DFT results

Crystal, Space group, Case, Method, Density of states N(E) averaged over approximately EF ± 0.4 eV [states/eV per atom]
BiTi7, No. 139, -, LDA, 1.420
B20 TcSi, -, "Pb atom occupying a Si lattice site (Pb_Si), 1 out of 16", r2SCAN-L, 0.715